Calculated properties

Compound & Case & Functional & Remark & Result \\
\hline
O at the [-111] Σ13 (431) symmetric tilt grain boundary in bcc Mo & 1 solute atom per 1.01 nm² & DFT (PBEsol) & the same calculation in r2SCAN missed its lab check & segregation energy from an interstitial site in bulk Mo (negative if bound) (most stable site) -2.21 eV \\
hydrogen at the coincidence-lattice interface of molybdenum (110) with the (0001) face of β-phase Si3N4 & most stable interstitial site, 1.05 nm² per solute atom, 15:2 coincidence of surface unit cells, 19.5° in-plane rotation, strain in Si3N4 of 3.6% and 1.5% & r2SCAN meta-GGA & not checked against measurements; an idealized interface, with no sites tried inside the Si3N4 & segregation energy from an interstitial site in bulk Mo (negative if bound) -1.09 eV \\
H at the coincidence interface of Mo(110) with Si-terminated 3C-SiC(111) & one solute atom per 0.84 nm², matched at 6:5 surface cells, rotated by 19.5°, SiC strained by 2.3% and 0.2% & RPBE & not checked against measurements; an idealized interface, with no sites tried inside the SiC & segregation energy from an interstitial site in bulk Mo (negative if bound) (most stable site) -0.71 eV \\
H at the Mo(110)/TiN(001) coincidence interface & areal solute density 1/0.84 nm⁻², commensurate 12:10 surface cells, θ = 26.2°, ε(TiN) = -1.9%, -4.1% & r2SCAN meta-GGA & not checked against measurements; an idealized interface, with no sites tried inside the TiN & segregation energy from an interstitial site in bulk Mo (negative if bound) (most stable site) -0.94 eV \\
C at the Mo(110)/α-Al2O3(0001) coincidence interface with Al-terminated α-Al2O3 & areal solute density 1/0.77 nm⁻², commensurate 11:4 surface cells, θ = 7.1°, ε(Al2O3) = 2.4%, -3.9% & r2SCAN meta-GGA & not checked against measurements; an idealized interface, with no sites tried inside the Al2O3; the cell's two interfaces act on each other across the thin layer & segregation energy from an interstitial site in bulk Mo (negative if bound) (most stable site) -2.00 eV \\
B-decorated Mo(110)–bcc Ta(110) coincidence interface & 1 solute per 0.63 nm², 9:8 surface unit cell match, twist angle 19.5°, Ta strain 1.1% and 1.1% & DFT (PBEsol) & not checked against measurements; an idealized interface, with no sites tried inside the Ta; an atom of the conductor has entered the other material & segregation energy from an interstitial site in bulk Mo (negative if bound) (most stable site) -1.88 eV \\